DFT results

Compound	Space group	System	Theory	Remark	Result	experiment
δ-AuSn	P63/mmc	+2% uniaxial deformation along [1-100], cell otherwise fixed	DFT-PBE	-	mean nearest-neighbor separation 2.883 Å; shortest center-to-vertex distance in the Sn coordination polyhedron 2.936 Å; first-shell Sn bond distance (max.) 2.941 Å	-
AgAlS2	P3m1	+2% uniaxial strain along [1-100]	DFT-PBEsol	-	average electron effective mass 0.37 m0	-
K2TiAs2	Ibam	-	PET-OMAD-S (machine-learned potential)	-	lowest ω_opt(Γ) (< 0 if imaginary) 59.26 cm^-1	-
lanthanum lutetium oxide (LaLuO3)	P3m1	lattice parameters set to LaScO3 values	PW91	-	calculated smallest direct gap 4.374 eV	unstrained LaLuO3 (perovskite, Pnma): optical gap = 5.6 eV
NaGa4	I4/mmm	-1.2% biaxial strain in the (001) plane	DFT-PBE	without LO-TO splitting	ω_max(Γ) 235 cm^-1	-
tetragonal PTO	-	under 16 GPa pressure	DFT-r2SCAN	doubtful	average electron effective mass 0.71 m0	-
LaYAl2S6	R32	ε_biax = -2.4% in the (0001) plane	HSE06@PBE	-	calculated smallest direct gap 2.399 eV	-
YbAu2In	Fm-3m	-	SevenNet-l3i5 (machine-learned potential)	-	ΔHf -0.70 eV/atom	-